First-principles data

Calculations on gaseous HfBr⁻ (triplet, anion of: hafnium monobromide) with ωB97X-D3(BJ) yield a Hirshfeld charge q(Hf) of -0.58 e, a Hirshfeld charge q(Br) of -0.42 e, a Hirshfeld ρs(Hf) of 1.96 and a Hirshfeld ρs(Br) of 0.04.
Calculations on wurtzite AlN with Sc on 50% of the cation sites ((0001) film at +1% biaxial strain, one quasi-random Al24Sc24N48 cell) with r²SCAN+rVV10 (remark: this method missed its lab check) yield an ε∞,⊥ of 5.41 and an electronic dielectric constant along [0001] of 5.84.
With transition-state theory on rev-vdW-DF2//r²SCAN+rVV10, we obtain for the reaction O-H* + Mo(PhEt)2 → O-Mo(PhEt)(PhEt·H)* (Mo(PhEt)2 = bis(ethylbenzene)molybdenum) on m-ZrO2(-111) hydroxylated with 4.5 bridging OH nm⁻² (at a gas pressure of 10 Pa, in a 1.33 nm² simulation cell) (remark: this method missed its lab check on sticking probabilities; a lower path may exist; the product can fall back, so it assumes a further step that takes 1 s; with estimated vibrations) a log₁₀ of the net reaction rate per surface site (s⁻¹) at 150 °C, side reactions ignored of -10.5, a log₁₀ of the net reaction rate per surface site (s⁻¹) at 250 °C, side reactions ignored of -11.3, a log₁₀ of the net reaction rate per surface site (s⁻¹) at 350 °C, side reactions ignored of -11.9 and a log₁₀ of the net reaction rate per surface site (s⁻¹) at 450 °C, side reactions ignored of -12.2.
With r²SCAN-D4//ωB97X-D3(BJ), we obtain for gaseous TaF5(PMe3) (name: pentafluoro(trimethylphosphine)tantalum) (remark: not checked against measurements) a VIE of 9.85 eV, an adiabatic ionization potential (cation consists of loosely bound fragments) of 8.48 eV, an electron affinity (adiabatic) of 0.46 eV and an anion vertical electron detachment energy (VEDE) of 1.18 eV.
Calculations on the product complex of the gas-phase ligand exchange SiF4 + Al(C2H5)3 → SiF3CH2CH3 + Al(C2H5)2F (singlet) with PBE0-D3(BJ)//ωB97X-D3(BJ) (remark: not checked against measurements) yield a relative enthalpy at 298 K (vs. separated reactants) of -119.9 kJ mol⁻¹.
Calculations on the band of the Hf-O stretch of OH bonded to Hf (the 3rd highest in wavenumber of 3 such; 2 modes per cell) at the reacting site before the step Hf-O-H* + ZrCl4 → Hf-O-ZrCl3* + HCl (earlier: HfCl4 binds at O-H and loses Cl as HCl, then H2O replaces the grafted group's Cl with OH, releasing HCl (three times)) on Q³ α-cristobalite SiO2(101) surface (4.9 SiOH nm⁻²) (A_cell = 1.6 nm²) with r²SCAN+rVV10 (remark: such values missed their lab check in r2SCAN+rVV10) yield a harmonic wavenumber of the lowest mode in the band of 536 cm⁻¹, a highest harmonic normal-mode frequency within the band of 552 cm⁻¹, a harmonic infrared absorption frequency for surface-normal polarisation of 538 cm⁻¹ and a harmonic vibrational frequency (E ∥ surface) of 546 cm⁻¹.
Calculations on an isolated B⁰–Mn⁰ atom pair (energetically lowest electronic state obtained) with scalar-relativistic r²SCAN yield a highest occupied molecular orbital (HOMO) energy at r = 1.4 Å of -4.40 eV, a highest occupied molecular orbital (HOMO) energy at r = 1.5 Å of -4.73 eV and a highest occupied molecular orbital (HOMO) energy at r = 1.6 Å of -4.89 eV.
With rev-vdW-DF2, we obtain for Al(CH3CH(CH2)CH3)2F adsorbed on Al/Rh-terminated RhAl(110) a ΔZPVE on adsorption of -0.08 eV, a net charge of the adsorbed species by Bader analysis of -0.19 e, a work function change upon adsorption at one adsorbate per 1.77 nm² of -0.23 eV and a maximum harmonic vibrational wavenumber of the adsorbate of 3026 cm⁻¹.
Calculations on an O₂Ge≡Ge• centre near the GeO2/Ge(001) interface, model 2 (1.2 Å deep in a-GeO2, measured from interface 1) with hybrid DFT (HSE06) (remark: one site in one model; this method missed its lab check) yield a thermodynamic transition level ε(+1/-1) relative to the Ge valence band maximum of 0.50 eV.
Calculations on Ru(EtCp)2 adsorbed on Mo(110), with half a layer of O in threefold hollows (2×1) (0.89 intact molecules per nm²) with r²SCAN+rVV10 yield a net charge of the adsorbed species by Bader partitioning of 0.09 e and a ΔΦ of -0.85 eV.
Calculations on gaseous FeI(CO)4⁻ (anion of: tetracarbonyliodoiron) with ωB97M-V//ωB97X-D3(BJ) yield a spin degeneracy of the electronic ground state of 1.
Calculations on an O vacancy near the interface of La-doped HfO2/SiO2 on Si(001) (1.8 Å into the amorphous HfO2 from interface 2, the first interface of SiO2 with HfO2, total charge +1, reaction: H in the O vacancy → the vacancy + H on a nearby anion) with r²SCAN + harmonic transition-state theory (remark: one path at one site in one model; only H's modes are counted; no tunnelling; not checked against measurements) yield a forward H/D kinetic isotope effect at 125 °C of 1.0 and a forward H/D kinetic isotope effect at 400 °C of 1.2.
Calculations on Al(CH3)3* dissociation into Al(CH3)2* and CH3* on the Al/Ni-terminated NiAl(110) surface with harmonic transition-state theory on rev-vdW-DF2 (remark: this method missed its lab check on barriers) yield a log10 of the forward rate constant in s⁻¹ at 200 °C of 11.9, a log10 of the forward rate constant in s⁻¹ at 300 °C of 12.1, a log10 of the forward rate constant in s⁻¹ at 400 °C of 12.2, a log10 kb (s⁻¹ per site, unit coverages) at 300 °C of 10.4 and a log10 of the reaction probability per incident gas molecule at 300 °C of 0.0.
With r²SCAN-D4//ωB97X-D3(BJ), we obtain for the gas-phase dissociative ionization e⁻ + FeBr2(CO)4 → FeBr(CO)4 + Br⁺ + 2 e⁻ (remark: not checked against measurements; the double hybrid and the other functionals disagree) a thermochemical threshold Eth(0 K) of 13.75 eV.
With DFT (r2SCAN), we obtain for an O atom (bonded to 2 In and 1 Zn; 1.83 Å from the defect) at an O vacancy holding two H (charge +2; as one H on metal and a hydroxyl; the missing O was bonded to 3 In; nearest metals In at 2.1 Å, In at 2.1 Å, In at 2.3 Å, In at 3.4 Å and In at 3.6 Å) in amorphous ternary oxide containing indium and zinc in a mole ratio of 5 to 1 (remark: such values missed their lab check; a learned potential made the glass; includes a lasting rearrangement of the glass) a C_Q(¹⁷O) of -4.37 MHz and an asymmetry parameter of the nuclear quadrupole interaction of 0.28.
With ωB97M-V/SMD//B3LYP-D4 with 12 explicit outer waters, we obtain for [Si(C6H6O7)(OH)3]⁻ = [Si(C6H5O7)(OH)3]²⁻ + H⁺ (aqueous) (ligand, in any protonation state: citrate) (remark: this method missed its lab check; the method's mean absolute error on like measurements is 1.6 log units) a dissociation constant (pKa, 25 °C) of 2.5 and a standard Gibbs energy of reaction (ΔrG°) at 25 °C of 14.4 kJ mol⁻¹.